Computed values

* diamond cubic Si in Fd-3m, Sb on Si's site next to interstitial N, charge +1, Cs symmetry: r²SCAN average N–Si bond length (3 bonds of the defect N, 64-site supercell, single k-point) 1.739 Å, total spin magnetic moment 1 Bohr magnetons
* 4H-SiC in P6₃mc, substitutional S impurity at the C site next to a substitutional N impurity at the C site, 4H polytype, charge state +1, point group Cs: PBEsol at r²SCAN's lattice average N–Si bond length (3 bonds of the defect N, 96-site supercell, single k-point) 1.861 Å